DFT results

reaction Cu(cod)* → Cu(cyclo[CCH2CH2CHCHCH2CH2CH])* + H* on Al/Cu-terminated θ-CuAl2(101), cod: 1,5-cyclooctadiene; r2SCAN+rVV10//rev-vdW-DF2 (remark: the same calculation in rev-vdW-DF2 missed its lab check); forward activation barrier from the adsorbed reactant: 1.07 eV
the reaction Mo(NH2)(PF3)4* → Mo(NH)(PF3)4* + H* on Mo/N-terminated β-Mo2N(001); harmonic transition-state theory on RPBE//rev-vdW-DF2 (remark: a bond is so stretched that an adsorbate may be little more than its pieces); log10(k_rev/s⁻¹) at 300 °C, per site at unit coverages: 2.6
amorphous Al2O3 between Mo(110) electrodes with 6.2 more O per nm², O atom (bonded to 2 Al at 1.70 to 1.72 Å with an angle of 142°; 3.1 Å from the defect's centre; 2.7 Å into the amorphous Al2O3 from the electrode's outer plane) at Si on Mo's site (0.3 Å into the electrode from the electrode's outer plane) in a stack; r2SCAN ΔSCF (remark: atoms' shifts narrowly missed their lab check; one small model of the interface; the stack has a lower, rebuilt form); O 1s binding energy shift with respect to the same atom without the defect: -0.69 eV
dangling bond on a silicon atom with two Si and one O nearest neighbors, in the vicinity of the HfSiO4/Si(001) interface, 0.6 Å into the Si from interface 2, the lower (001) face of Si against HfSiO4, total charge 0, reaction: Si-H + H2O → Si-OH + H2; HISS (remark: one path at one site in one model; not checked against measurements); energy of the initial state with respect to a lone neutral passivated site and a free H2O molecule: -0.69 eV; energy of the transition state with respect to a lone neutral passivated site and a free H2O molecule: 1.03 eV; energy of the reaction end point, taking the isolated charge-neutral passivated site plus H2O(g) as zero: -0.41 eV
Ta2C in P-3m1, trigonal, Sc diffusing by the vacancy mechanism, Ta-site substitutional–vacancy pair, vacancy also on the Ta site; PBEsol on r2SCAN geometries (remark: not checked against measurements); vacancy–solute binding energy, positive for attraction: 0.58 eV
wurtzite AlN in P6_3mc, hexagonal, Si–Y complex (Si_{Al}–Y_{Al}), charge state 0, total spin 1/2, approximate point group C1; r2SCAN on HSE06 geometries; net unpaired spin on all aluminum atoms combined: 0.22 electrons; net unpaired spin on all nitrogen atoms combined: 0.36 electrons; net unpaired spin on all silicon atoms combined: 0.24 electrons; net unpaired spin on all yttrium atoms combined: 0.18 electrons
wurtzite GaN in P6_3mc, hexagonal, Sn–vacancy complex (Sn_{Ga}–V_{Ga}), charge +1, spin 3/2, about Cs symmetry, nucleus: Ga with 4 N at 1.93 to 1.95 Å, 1.93 Å from the atom with the most spin, mean of 2 alike, the higher in isotropic coupling's size of 2 such; r2SCAN on HSE06 geometries (remark: the ground state is unsure; the isotropic part lacks core polarization; in a test radical the isotropic part was over 25% off the all-electron value); ⁶⁹Ga isotropic hyperfine coupling: -36.1 MHz; ⁶⁹Ga anisotropic hyperfine parameter b (A∥ = a + 2b): -0.23 MHz
clean Si(001)-(2×1) under −3.0% biaxial strain, neutral Al atom on Si's site, periodic surface cell, 2.22 nm²; RPBE//r2SCAN+rVV10 (remark: r2SCAN+rVV10 missed its lab check; may include the trapping of the dopant's carrier); segregation energy to the first (top) atomic layer from the 9th (negative = energetically favored): -0.82 eV; third-layer segregation energy between the dimer rows, referenced to the ninth layer, negative if favourable: -0.37 eV; segregation energy to the 4th atomic layer from the 9th, between the dimer rows (negative = energetically favored): -0.22 eV; sixth-layer segregation energy, referenced to the ninth layer, negative if favourable: -0.04 eV
reaction CHC(O)CHC(CH)O* + O* → CHC(O)CC(CH)O* + OH* on the Ir(100) surface; rev-vdW-DF2 (remark: this method missed its lab check); E_TS − E_IS, with the reactants adsorbed separately as the initial state: 1.58 eV
interstitial O near the interface of SiO2 on Si0.5Ge0.5(001) strained to Si, 1.7 Å inside the Si0.5Ge0.5 from interface no. 1, bonded to 2 Si for the 0 charge state, to 3 Si for the -2 charge state; HSE (remark: one site in one model; its depth differs with its charge); net spin magnetic moment in charge state -1: 1 μB; closest-neighbor bond length of the O atom, to Si, charge state -1: 1.679 Å; IAO-based partial atomic charge on O at total charge -1: -0.96 e; Hirshfeld spin population of the most spin-polarized atom, Ge, charge state -1: 0.25 μB
6-atom Sn nucleus on a Rh(111) substrate, most stable configuration found, no reaction with the surface; GGA-PBEsol (remark: the same calculation in r2SCAN+rVV10 missed its lab check; a larger cell may hold a lower, longer shape; the program warned about an electronic state); E_bind per atom, free-atom reference (positive = stable): 5.09 eV
TiAlN2 in I41/amd, Cd on Ti's site, an ordered alloy; r²SCAN (remark: not checked against measurements); dissolution energy of Cd with elemental bulk Cd and Ti as reference states: 5.66 eV
monoclinic ZrO2 in P21/c, Hf on Zr's site next to Nb on Zr's site, charge +1, atom: Nb with 7 O at 1.92 to 2.28 Å, part of the defect; HSE06 ΔSCF on r2SCAN geometries (remark: such values missed their lab check, which had only other elements); Nb 3d core-level binding energy shift relative to substitutional Nb on the Zr site in charge state +1: -0.01 eV
S at the O site near the interface of a-HfO2 on ML MoS2, 1.2 Å into the amorphous HfO2 from interface 1, at a site bonded to 3 Hf, Fermi level at the VBM of monolayer MoS2, against orthorhombic S8 and O2 molecules; HSE06+D3(BJ) (remark: one site in one model; includes a wider rearrangement of the stack; not checked against measurements); formation energy (q = +5): -2.58 eV; formation energy (q = +2): 0.18 eV; formation energy (q = +1): 1.75 eV
glassy La2Si2O7, reaction La-O + H2S → La-SH + H-O of one molecule with one La-O bond, site: one bond selected for low TS energy, length: 2.41 Å, attacked La neighbours: 7 O, leaving O neighbours: 1 Si + 2 La, angles to the bond at O: 97°, 121°; transition-state theory on r2SCAN+rVV10 (remark: not checked against measurements; a learned potential made the glass; other bonds change too; may be several orders of magnitude too high; the search is unsure in glasses with a metal; the attacked bond doesn't fully break; no tunnelling or back reaction); log10 of the reaction rate per bond in s⁻¹ at 25 °C, in equilibrium with the gas at 1 bar: 11.5
alpha-Al2O3 in R-3c, rhombohedral, Hf–La complex (Hf_{Al}–La_{Al}), charge +2, spin 1/2, about C1 symmetry, nucleus: O with 4 Al at 1.85 to 1.97 Å, 2.58 Å from the atom with the most spin; r2SCAN on HSE06 geometries (remark: in a test radical the isotropic part was over 25% off the all-electron value); ¹⁷O isotropic hyperfine coupling constant: -4.96 MHz; anisotropic ¹⁷O hyperfine coupling constant b (A∥ = a + 2b): -6.16 MHz
conversion of H2O and Ge(GeH3)2(OGeH3)2 to GeH4 and Ge(OH)(GeH3)(OGeH3)2 in an aqueous medium, non-ionized species at 1 mol·L⁻¹ in pure water, solvent not modeled explicitly; LC-ωPBE-D3(BJ)/SMD//B3LYP-D4 (remark: checked against only a few measurements); ΔG_rxn at 25 °C: -21.9 kJ/mol
substitutional Cl at the O site in a-InGaZnO with In:Ga:Zn = 5:1:3, oxygen position formerly bound to one zinc (1.99 Å) and two indium atoms (2.05, 2.09 Å); HISS (remark: a learned potential made the glass; not checked against measurements; one site in one model; includes a lasting rearrangement of the glass); Fermi level, counted upwards from the conduction band minimum, at which the ion takes two electrons and parts into a neutral O vacancy and a distant ion (charge +1): 0.60 eV
A-type La2O3, F–vacancy complex (F_{O}–V_{O}), charge -3, spin 1, on the O site with 6 La at a mean 2.73 Å and the O site with 4 La at a mean 2.39 Å, about C1 symmetry, nucleus: La with 6 O at 2.31 to 2.72 Å and 1 F at 2.95 Å, 3.83 Å from the atom with the most spin; PBEsol on HSE06 geometries (remark: the ground state is unsure); spin-up minus spin-down electron count in the atom's Voronoi cell: 0.144 electrons
amorphous In-Zn-O with In:Zn = 1:3, In atom (with a share of the trapped electrons; neighbours O at 2.16, 2.21, 2.25 and 2.45 Å; nearest metal In at 2.89 Å; 2.93 Å from the defect) at interstitial H (charge -1; as a hydroxyl; nearest metals Zn at 2.4 Å, Zn at 2.9 Å, In at 2.9 Å, Zn at 2.9 Å and In at 3.0 Å); LAK on r2SCAN geometries (remark: such values missed their lab check, which had only other elements; a learned potential made the glass; it may ionize in a larger cell; metals trap two of the electrons, and in HSE06 such forms are almost never as stable as charge +1; includes a lasting rearrangement of the glass; the sign means little, as η is near 1); ¹¹⁵In C_Q: -146 MHz; η (EFG): 0.93
NbC in Fm-3m, cubic, cleavage along the (111) plane, cleaved between atomic layers 1.29 Å apart, one surface C-terminated and the other Nb-terminated; r2SCAN+rVV10 on r2SCAN geometries (remark: not checked against measurements; r2SCAN probably overstates the clean faces' magnetism; may depend on the slab's thickness); relaxed W_sep (1×1 cell, total for the two surfaces): 9.08 J/m²
cleavage of the Ge–O bond by H3PO4 in water for the Ge(OH)3-OGe(OH)3 cluster model of GeO2, 2 additional explicit water molecules, 1 M etchant, associative mechanism; ωB97M-V/SMD//B3LYP-D4 (remark: this method missed its lab check); maximum Gibbs energy rise from the reactants or any minimum to a later transition state at 25 °C: 35.0 kJ/mol; log10(k_Eyring/s⁻¹) per bond at 25 °C with 1 mol/L etchant: 6.7; decimal logarithm of the second-order Eyring rate coefficient per bond in dm³ mol⁻¹ s⁻¹ at 25 °C and infinite dilution: 6.7
amorphous Ga-Zn oxide (Ga:Zn = 2:1), O atom (of those within 4 Å) whose 1s level changes most at an O vacancy (charge 0); LAK ΔSCF on r2SCAN geometries (remark: not checked against measurements; a learned potential made the glass; some sites include a lasting rearrangement of the glass); mean O 1s binding-energy shift of the 3 sites coordinated by 1 Ga and 3 Zn, referenced to the mean for O in the defect-free film: 0.07 eV
hydrogen-terminated 4H-SiC(0001) surface with bilayer-high steps, band of the bend of CH bonded to three Si (mixed with the antisymmetric Si-C stretch of CH bonded to three Si; 4 modes per cell) at the reacting site before the step H* + H* → H2(g) (at two neighbouring atoms of a step's edge (C-H and C-H); with very narrow terraces), supercell cross-section 2.6 nm²; r2SCAN+rVV10 (remark: not checked against measurements); I_IR per cell (E ⊥ surface): 26 km/mol
ferroelectric orthorhombic HfO2, La–Mg complex (La_{Hf}–Mg_{Hf}), charge 0, spin 1/2, about C1 symmetry, nucleus: Hf with 7 O at 2.02 to 2.25 Å, 4.59 Å from the atom with the most spin; DD-PBE0 on HSE06 geometries (remark: the electron may be partly the host's own; the isotropic part lacks core polarization); isotropic hyperfine coupling constant of ¹⁷⁷Hf: 4.86 MHz; axial part (A∥ − A_iso)/2 of the ¹⁷⁷Hf hyperfine tensor: 1.39 MHz
cassiterite (SnO2), F–N complex (F_{O}–N_{O}), charge +1, spin 1/2, about C2v symmetry, nucleus: O with 3 Sn at 2.07 Å, 2.94 Å from the atom with the most spin, mean of 4 alike; PBEsol on HSE06 geometries; ¹⁷O isotropic hyperfine coupling constant: 0.05 MHz; anisotropic ¹⁷O hyperfine coupling constant b (A∥ = a + 2b): -2.78 MHz; C_Q(¹⁷O): 6.16 MHz; spin-up minus spin-down electron count in the atom's Voronoi cell: 0.014 electrons
amorphous Ga-Zn oxide (Ga:Zn = 1:5), O atom (bonded to 1 Ga and 3 Zn at 1.87 to 2.20 Å), defect-free, quenched sample 3; r²SCAN (remark: such values missed their lab check; a learned potential made the glass); ¹⁷O quadrupolar coupling constant C_Q: 2.85 MHz; η (EFG): 0.41
gaseous ScEt2(OH)⁺, doublet, cation of: diethyl(hydroxo)scandium; ωB97X-D3(BJ); zero-point energy: 3.754 eV
amorphous indium gallium oxide (In:Ga = 1:1 in atomic ratio) with interstitial oxygen, site hosting a peroxo group at defect charge 0, one O neighboring Ga at 1.90 Å and In at 2.18 and 2.53 Å, its partner In at 2.13 and 2.43 Å, Fermi level at the bottom of the conduction band, with respect to 1/2 O2; HSE06 (relaxed in HSE06) (remark: a learned potential made the glass; not checked against measurements, and a related check on crystals missed; one site in one model); defect formation energy, q = -2: -1.20 eV
reaction TiF4* → TiF3* + F* on Al-terminated γ-TiAl(110) precovered with 6.6 C2H5 per nm², cell cross-section 1.37 nm^2; harmonic transition-state theory on r2SCAN+rVV10//rev-vdW-DF2 (remark: the same calculation in rev-vdW-DF2 missed its lab check on clean surfaces' barriers; the surface itself rearranges; the layer rearranges into a higher form than its reference, and a lower one may exist; may include a further rebuilding of the surface; the slab's lower magnetic state isn't used; may be too fast, as any rise to the separated fragments isn't counted); log10 k_fwd (s⁻¹) at 200 °C: 10.5; log10 k_fwd (s⁻¹) at 300 °C: 10.9; log10 k_fwd (s⁻¹) at 400 °C: 11.2
polar orthorhombic ZrO2 (space group Pca2_1) with 3.12% of the cations replaced by Mg and 3.12% by W, fully relaxed, one Zr30MgWO64 SQS, uniform shift-across (SA) switching path through Pbcm, O passing through the cation planes; LDA (remark: the same calculation in r2SCAN+rVV10 missed its lab check; real films switch at far lower fields); intrinsic E_c from the steepest slope of the path (forward): 14.5 MV/cm; intrinsic coercive field from the maximum slope of the switching path, backward: 14.5 MV/cm
BN in F-43m, Cu on B's site, charge 0, spin 1, about C2v symmetry, nucleus: N with 4 B at 1.55 to 1.57 Å, 3.98 Å from the atom with the most spin, mean of 2 alike; HSE; spin-up minus spin-down p occupation in the atom's PAW sphere: 0.020 electrons